{"formula": "In2GaSb3", "sg": "P3m1", "case": "(11-20) surface, 6.8 Å film", "xc": "AM05", "γ_surf [J/m²]": 0.44}
{"formula": "TiAl2", "sg": "Cmmm, No. 65", "case": "(100)-oriented surface, 5.9 Å film", "xc": "PET-OMAD-S (machine-learned potential)", "γ_surf [J/m²]": 1.85}
{"formula": "TaW", "sg": "Pm-3m", "case": "(110) surface, 11.5 Å film", "xc": "PBE", "density of electronic states g(E) within roughly 0.2 eV on either side of the Fermi level [states/eV per atom]": 0.824}
{"formula": "VMnP", "sg": "P4/nmm", "case": "(100) surface, 8.7 Å film", "xc": "PBEsol", "remark": "doubtful", "work function φ [eV]": 4.43}
{"formula": "CdMnS2", "sg": "R3m, No. 160", "case": "neutral vacancy on the Mn sublattice (VMn), 28-atom cell", "xc": "PBEsol", "M_tot per cell [μB]": 28, "largest atomic spin magnetic moment [μB]": 3.851}
{"formula": "Hf3S5Te", "sg": "R3, No. 146", "xc": "PBE+D3(BJ)", "volume per atom [Å3/atom]": 23.3}
{"formula": "ordered Sn0.5Ge0.5Se", "sg": "Pmc21, No. 26", "case": "two-dimensional crystal, 5 layers", "xc": "rVV10", "remark": "doubtful", "cleaving energy [J/m²]": 0.58}
{"formula": "ScCd3", "sg": "P63/mmc, No. 194", "case": "(0001)-oriented surface, 4.8 Å film", "xc": "PBEsol", "γ_surf [J/m²]": 0.95}
{"formula": "MoRu2Al", "sg": "Fm-3m, No. 225", "xc": "PBE", "density of electronic states g(E) within roughly 0.4 eV on either side of the Fermi level [states/eV per atom]": 0.781}
{"formula": "cubic NiP2", "sg": "Pa-3", "case": "(001) surface, 8.1 Å film", "xc": "PBEsol", "work function φ [eV]": 4.98}
{"formula": "KLaHf2O6", "sg": "Imm2, No. 44", "case": "(100)-oriented surface, 5.9 Å film", "xc": "PBE", "γ_surf [J/m²]": 0.86}
{"formula": "PbSnSe2", "sg": "P4/nmm, No. 129", "case": "(100)-oriented surface, 4.3 Å film", "xc": "LDA", "CBM depth below vacuum [eV]": 3.78}
{"formula": "ordered Hf0.5Ti0.5O2", "sg": "I41/a, No. 88", "xc": "PBEsol", "density [g/cm3]": 7.705, "average distance from each atom to its closest neighbor [Å]": 1.893, "a [Å]": 4.924, "length of lattice vector c [Å]": 10.32, "mean nearest-neighbour (NN) distance of titanium for a coordination number of 4 [Å]": 1.847, "lab value": "Hf0.5Ti0.5O2 (Pbcn): density 7.21 g/cm³"}
{"formula": "zinc tantalate", "sg": "C2, No. 5", "case": "(001)-oriented surface, 5.8 Å film", "xc": "HSE06@PBE", "CBM depth below vacuum [eV]": 1.77}
{"formula": "RuCoGeSi", "sg": "P21, No. 4", "case": "(100)-oriented surface, 13.9 Å film", "xc": "LDA", "remark": "doubtful: it includes the strain energy of another functional's geometry", "γ_surf [J/m²]": 2.30}
{"formula": "CdBiS2Cl", "sg": "Pnma, No. 62", "case": "(001)-oriented surface, 12.5 Å film", "xc": "HSE06@PBE", "ionization potential [eV]": 5.70}
{"formula": "TaMoN2", "sg": "P-3m1, No. 164", "case": "(10-10)-oriented surface, 7.5 Å film", "xc": "vdW-DF", "remark": "doubtful: it includes the strain energy of another functional's geometry", "γ_surf [J/m²]": 2.07}
{"formula": "ZrMoN2", "sg": "P-6, No. 174", "xc": "PBE", "a [Å]": 5.264, "length of lattice vector c [Å]": 5.874}
{"formula": "ordered In0.5Ga0.5P0.5As0.5", "sg": "P1, No. 1", "case": "Te substitutional on As (TeAs) (site 3 of 3), 1 in 6", "xc": "RPBE+D3", "computed energy separation between the highest filled and lowest empty states [eV]": 0.000}
{"formula": "ordered BiBr2.5Cl0.5", "case": "two-dimensional crystal", "xc": "LAK", "remark": "doubtful: the cell and its end members may not have kept one structure", "mixing enthalpy ΔH_mix with respect to BiBr3 and BiCl3 in the same 2D structure [meV per atom]": 0.218}
{"formula": "Cd2HgSTe2", "sg": "Imm2", "case": "(010) surface, 8.9 Å film", "xc": "LDA", "ionization potential [eV]": 5.35}
{"formula": "zinc-blende Si0.5Ge0.5", "xc": "LDA", "bulk modulus [GPa]": 86}
{"formula": "ordered Ga0.5Al0.5", "sg": "R-3m, No. 166", "case": "Sn substitutional on Al (SnAl), 1 in 16", "xc": "r²SCAN", "remark": "doubtful", "density of electronic states g(E) within roughly 0.4 eV on either side of the Fermi level [states/eV per atom]": 0.371}
{"formula": "TiV3Co4Si4", "sg": "Pm, No. 6", "xc": "PBEsol", "density of electronic states g(E) within roughly 0.4 eV on either side of the Fermi level [states/eV per atom]": 0.757}